Calculated properties

crystal  system  theory  remark  initial-state Ga 1s binding-energy shift (relative to its element's mean in the defect-free film) [eV]  initial-state Ga 1s binding-energy shift (relative to the same atom without the defect) [eV]
amorphous form of Ga2O3  Ga atom (bonded to 5 O; 2.24 Å from the defect) at an O vacancy (charge +2; the missing O was bonded to 3 Ga; nearest metals Ga at 1.6 Å, Ga at 2.1 Å, Ga at 2.2 Å, Ga at 3.1 Å and Ga at 3.3 Å)  r2SCAN  not checked against measurements; a learned potential made the glass; includes a lasting rearrangement of the glass; without the cell's charged background, about 0.2 eV higher per unit of positive charge; with the core hole its sign may differ  0.34  0.04